First-principles data

Pt3Pd7 (space group No. 12) by GGA-PBEsol => bulk modulus 231 GPa
Zr6VGa2, (10-10) film, about 13 Å thick (on the ordered crystal's own axes), with In for the outermost Ga by optPBE-vdW => density of states within about 0.2 eV of the Fermi level 1.204 states/eV per atom
Nb2GaC MAX phase (space group P63/mmc) by optB88-vdW => density of states within about 0.4 eV of the Fermi level 0.417 states/eV per atom
Ca3Cu4Si2 (space group C2/m), (010) surface, 6.0 Å film by r²SCAN => surface energy 1.2 J/m2
FeIr3 (space group No. 123), lutetium dopant on an iridium site (site 1 of 2), substitution level 1/24 by SOGGA => density of states within about 0.4 eV of the Fermi level 1.068 states/eV per atom, net spin moment of the cell 0.001 μB, largest spin moment on one atom 2.361 μB
TaSnS4 (space group No. 11) by r²SCAN => density of states within about 0.4 eV of the Fermi level 0.251 states/eV per atom
K2P3 (space group No. 70), neutral missing potassium atom (8-fold site), 40-atom simulation cell by BEEF-vdW => net spin moment of the cell 0.988 μB, largest spin moment on one atom 0.055 μB
rock-salt BaO (space group Fm-3m), Si substituting for O, 3.7% Si by r2SCAN+D3(BJ)-ATM => theoretical widest gap near the Fermi level 0.900 eV, theoretical gap between filled and empty levels 0.000 eV; vs lab value: undoped BaO (Fm-3m): band gap 4.2 eV (single crystal)
MgZnTe2, film with its surfaces parallel to the (110) planes, thickness: approx. 11 Å by GGA-PBEsol => electron affinity 3.4 eV
Sc3RhIn3Sn2 (space group No. 157) by AM05 => density of states within about 0.4 eV of the Fermi level 0.480 states/eV per atom
seligmannite CuPbAsS3, neutral missing arsenic atom (site 2 of 2), 24-atom simulation cell by GGA-PBEsol (remark: doubtful) => net spin moment of the cell 0.482 μB, largest spin moment on one atom 0.110 μB
IrAl3 (space group P63/mmc), Co substituting for Al (11-fold site), 1.85% Co by LDA => density of states within about 0.4 eV of the Fermi level 0.187 states/eV per atom
Zn2SiO4 (space group No. 164), nitrogen dopant on an oxygen site (4-fold site), 12.5% N doping by r²SCAN => theoretical widest gap near the Fermi level 2.743 eV, theoretical gap between filled and empty levels 0.000 eV; vs lab value: undoped Zn2SiO4 (willemite, R-3): band gap 5.4 eV
Ti2AgAl3 (space group No. 166), mercury dopant on an aluminum site, substitution level 1/12 by r2SCAN+D3(BJ) (remark: doubtful: it includes the strain energy of another functional's geometry) => substitution energy 1.0 eV
Ca3NiAl3Si2 (space group P-62m), (10-10) surface, 17.7 Å film by GGA-PBEsol => density of states within about 0.2 eV of the Fermi level 0.562 states/eV per atom
CuPN2 (space group I-42d), Ge substituting for N, 1 in 16 by GGA-PBEsol => substitution energy 4.3 eV